DFT results

formula & case & theory & remark & result \\
\hline
hexafluoroacetylacetone (enol) adsorbed on hydroxylated monoclinic HfO2(-111), with 2.3 terminal OH, 2.3 bridging OH and 2.3 H2O per nm² & associative (non-dissociative) adsorption at 0.76 nm⁻² & ωB97M-V//r²SCAN+rVV10 & not checked against measurements; at best metastable, as a reacted form is lower in r2SCAN+rVV10; a bond of the surface opens & adsorption energy, negative when adsorption is favourable -0.99 eV \\
α-cristobalite SiO2(101) with 4.9 single silanols per nm² & reaction Zr-O-H* + InMe3 → Zr-O-InMe2* + CH4 (next cycle's ligand exchange; following O-H* + ZrCl4 → O-ZrCl3* + HCl and then O-ZrCl3* + H2O → O-ZrCl2(OH)* + HCl and then O-ZrCl2(OH)* + H2O → O-ZrCl(OH)2* + HCl and then O-ZrCl(OH)2* + H2O → O-Zr(OH)3* + HCl; the grafted Zr is bonded to one O and one OH of the surface), 1.63 nm² cell & r²SCAN+rVV10 & - & highest occupied level of the slab relative to the vacuum level before the reaction -7.67 eV; pre-reaction slab LUMO (vs. vacuum) -1.26 eV; outward dipole change Δμ per cell (TS − initial surface) -0.02 e Å \\